DFT results

Task: estimate the r²SCAN on PBEsol geometries result for a random distribution of silicon vacancies in dihafnium silicide (#140) (concentration 19% on the silicon sublattice, 6.2 per 100 sites overall).
Answer: g(EF), electronic density of states per atom at the Fermi level 0.46 states/(eV atom)

Q: What does PBEsol on rescaled r²SCAN geometries give for a free-standing 2.9 nm thick (110) film of Mo (Im-3m) (13 atomic layers, with 7.1 N atoms/nm² adsorbed in an ordered layer on the top face)?
A: The density of states at the Fermi energy per conductor atom is 0.610 states/(eV atom).

Task: estimate the RPBE on rescaled r²SCAN geometries result for a free-standing [101̄0] NW (diameter 0.99 nm) of tantalum nitride (#187) (36 atoms/cell, cell formula Ta₁₈N₁₈) (remark: another spin state competes).
Answer: g(EF), electronic density of states per atom at the Fermi level 0.368 states/(eV atom)

Task: estimate the DFT (PBEsol) result for boron atoms randomly occupying silicon lattice sites in molybdenum disilicide (#139) (concentration 9% on the silicon sublattice, 5.8 per 100 sites overall).
Answer: g(EF), electronic density of states per atom at the Fermi level 0.28 states/(eV atom)

Q: What does LDA on PBEsol geometries give for silicon atoms randomly occupying platinum lattice sites in platinum silicide (#62) (concentration 6% on the platinum sublattice, 3.0 per 100 sites overall) (remark: the perfect host distorts too; many defects may have changed form on relaxing)?
A: The g(EF), electronic density of states per atom at the Fermi level is 0.27 states/(eV atom).

Q: What does RPBE on rescaled r²SCAN geometries give for an isolated 1.18 nm thick (001) slab of niobium arsenide (#109) (non-symmetric slab, 8 layers of atoms, niobium-terminated upper face decorated with ordered chlorine adatoms at an areal density of 8.3 nm⁻²)?
A: The density of states at the Fermi energy per conductor atom is 0.506 states/(eV atom).

Task: estimate the RPBE on rescaled r²SCAN geometries result for an isolated 2.28 nm thick (100) slab of rhodium (#225) (12-layer slab).
Answer: g(EF), electronic density of states per atom at the Fermi level 1.57 states/(eV atom)

Task: estimate the PBEsol on rescaled r²SCAN geometries result for a free-standing 0.66 nm thick (100) film of CoSi (P213) (12 atomic layers, both faces Co/Si-terminated and cut 0.87 Å above the next Co/Si layer, with 5.2 F atoms/nm² adsorbed in an ordered layer on the top face) (remark: functionals differ widely on its moments).
Answer: density of states at the Fermi energy per conductor atom 0.531 states/(eV atom)

Q: What does DFT (PBEsol) give for anti-site disordering in vanadium disilicide (#180) (chemical long-range order 0.50 on a scale from 0 for random to 1 for ordered) (remark: the lattice partly rebuilt itself on relaxing; a cell changed shape, which a film might not allow)?
A: The g(EF), electronic density of states per atom at the Fermi level is 0.54 states/(eV atom) and the excess energy per atom over the defect-free crystal is 0.354 eV atom⁻¹.

Task: estimate the r²SCAN on PBEsol geometries result for randomly distributed N interstitials in nickel monosilicide (#62) (c = 12.0/100 per lattice site) (remark: a cell changed shape, which a film might not allow).
Answer: g(EF), electronic density of states per atom at the Fermi level 0.32 states/(eV atom)

Q: What does LDA on PBEsol geometries give for the amorphous phase of HfAl (structure obtained by quenching the liquid) (remark: a learned potential made the glass)?
A: The total DOS per atom at the Fermi energy is 0.70 states/(eV atom) and the energy above the Cmcm crystal is 0.191 eV/atom.

Q: What does PBEsol + non-self-consistent spin-orbit coupling on rescaled r²SCAN geometries give for a free-standing [21̄1̄0] NW (diameter 0.48 nm) of molybdenum phosphide (#187) (4 atoms/cell, cell formula Mo₂P₂)?
A: The g(EF), electronic density of states per atom at the Fermi level is 1.26 states/(eV atom).